Simulation summary

interstitial H near the interface of SiO2 on Si0.75Ge0.25(110) strained to Si, 0.6 Å into the Si0.75Ge0.25 from interface 2, bonded to 1 O at charge +1, bonded to 1 Si at charge -1 by hybrid DFT (HSE06) (remark: one site in one model; a metastable level; this method missed its lab check; includes rebonding) -> vertical charge transition level above the Si0.75Ge0.25 VBM (charge 0 → -1) 0.90 eV, reorganisation energy released in charge state -1 after vertical charge transition from 0 0.60 eV, vertical charge transition level above the Si0.75Ge0.25 VBM (charge -1 → 0) -0.12 eV, reorganisation energy released in charge state 0 after vertical charge transition from -1 0.42 eV, configuration coordinate displacement ΔQ for the 0/-1 transition 3.0 amu^½ Å
near-interface Si vacancy in a pseudomorphic Si0.75Ge0.25/Si(001) heterostructure, 7.5 Å into the Si from interface 1, at a site bonded to 4 Si by hybrid DFT (HSE06) (remark: one site in one model; this method missed its lab check) -> vertical charge transition level above the Si0.75Ge0.25 VBM (charge 0 → -1) 0.70 eV, reorganisation energy released in charge state -1 after vertical charge transition from 0 0.23 eV, vertical charge transition level above the Si0.75Ge0.25 VBM (charge -1 → 0) 0.33 eV, reorganisation energy released in charge state 0 after vertical charge transition from -1 0.15 eV, configuration coordinate displacement ΔQ for the 0/-1 transition 3.5 amu^½ Å